* hexagonal CuSc$_{5}$As$_{3}$ (space group P6$_{3}$/mcm, No. 193): PBE E$_{f}$ -0.92 eV atom⁻¹
* tetragonal CdBe$_{2}$Ni$_{2}$ (space group I4/mmm, No. 139), nonmagnetic calculation: r²SCAN E$_{f}$ -0.14 eV atom⁻¹
* Ba2Fe2OS2F2 (space group I4/mmm): r²SCAN E$_{f}$ -2.36 eV atom⁻¹
* monoclinic TcFeLiI$_{6}$ (space group C2, No. 5): r²SCAN E$_{f}$ -0.50 eV atom⁻¹